Within VASP (PBEsol with hybrid band edges), GeO2 doped to 10^19 cm⁻³ with gallium, grown at 800 °C in 10^−5 bar of hydrogen with the anion chemical potential a fraction 1 of the way from the anion-poor to the anion-rich limit, and subsequently annealed at 750 °C (remark: hydrogen from H2 or its compound with the anion, whichever gives it the lower chemical potential) is found to have a Fermi level EF at T = 300 K of 0.614 eV, an acceptor energy level of 0.178 eV, a log10 of the solid solubility limit in atoms/cm³ of 17.24 and a μ − μ_sat of 0.395 eV. 1000 °C-annealed GeO2 with a SnO2 content of 45% and gallium doping of 10^18.3 cm⁻³ (growth conditions: 1000 °C, anion share 0.9, 10^0 bar hydrogen) was studied in VASP (PBEsol with hybrid band edges) (remark: hydrogen from H2 or its compound with the anion, whichever gives it the lower chemical potential), where its Fermi level EF at T = 300 K equals 0.776 eV, its decimal logarithm of the compensation charge density in cm⁻³ equals 18, its log10 of the solid solubility limit in atoms/cm³ equals 18.26 and its μ − μ_sat equals 0.0191 eV.